First-principles data

When RuSi in Pm-3m (in biaxial tension in (100), equal strains in the plane, free along its normal) is calculated with DFT (PBEsol) (remark: not checked against measurements; in r2SCAN an instability sets in before the peak), the ideal biaxial strength (first maximum of the true stress) is 41.6 GPa and the in-plane equibiaxial strain ΔL/L_0 at the stress peak is 14 %.
When ZnO in P63mc (wurtzite phase, (10-10) biaxial tension, equal in-plane strains, zero stress normal to the plane) is calculated with DFT (r2SCAN) (remark: not checked against measurements; in r2SCAN an instability sets in before the peak), the ideal biaxial strength (first maximum of the true stress) is 22.3 GPa, the in-plane equibiaxial strain ΔL/L_0 at the stress peak is 14 % and the ideal strength normalized by the biaxial modulus is 0.117.
When InAs in F-43m ((110) biaxial tension, equal in-plane strains, zero out-of-plane normal stress) is calculated with HSE06 on r²SCAN geometries (remark: not checked against measurements), the ideal biaxial tensile strength (estimated at the r2SCAN strain of maximum stress) is 10.1 GPa.
When GaSb in F-43m ((111) biaxial tension, equal in-plane strains, zero out-of-plane normal stress) is calculated with DFT (r2SCAN) (remark: not checked against measurements), the ideal biaxial strength (first maximum of the true stress) is 9.37 GPa, the in-plane equibiaxial strain ΔL/L_0 at the stress peak is 20 % and the ideal strength normalized by the biaxial modulus is 0.075.